Q: What does PBEsol give for Si: the Si(001) surface with 1 As, 2 B and 2 H added, structure 318d39?
A: The relative energy (starting structure = 0) is -0.67 eV.

Task: estimate the PBEsol result for HfO2: the (−111) surface of monoclinic HfO2 with 2 F and 1 H added, structure 2b8118.
Answer: relative energy (starting structure = 0) -0.13 eV

Task: estimate the r2SCAN result for ZrO2: monoclinic ZrO2 with 1 N, 1 Ti and 1 H added, and 1 Zr removed, in charge state −2, structure f84947.
Answer: relative energy (starting structure = 0) -3.14 eV

Q: What does r2SCAN give for GaN: GaN with 1 Si added and 2 Ga removed, in charge state −2, structure 03f986?
A: The relative energy (starting structure = 0) is -0.63 eV.

Q: What does r2SCAN give for Al2O3: the α-Al2O3(0001) surface with 2 Cl and 2 H added, structure f7db9f?
A: The relative energy (starting structure = 0) is 0.18 eV.

Q: What does r2SCAN give for SiC: 4H-SiC with 4 C added and 1 Si removed, in charge state −2, structure 3da241?
A: The relative energy (starting structure = 0) is 0.15 eV.

Q: What does PBEsol give for SiO2: α-quartz with 2 N and 1 O added, structure d787f5?
A: The relative energy (starting structure = 0) is -8.10 eV.

Q: What does r2SCAN give for MoSe2: monolayer MoSe2 with 1 Mo, 1 Ti and 1 H added, structure 855ca0?
A: The relative energy (starting structure = 0) is -0.73 eV.